First-principles data

Ti3TaGe2 in P-3m1, no. 164 / DFT (r2SCAN) / resistivity from phonons at 300 K (in the basal plane) 74.66 μΩ cm / resistivity from phonons at 300 K (along c) 27.81 μΩ cm / electron-phonon coupling constant λ 0.403 / electrons' mean free path at 300 K 3.889 nm
ordered Mg0.5Cd0.5GeAs2 in I-4, no. 82, uniaxial ε_[100] = +2%, ε_⊥ = 0 / hybrid DFT (HSE06) / calculated band gap 0.9 eV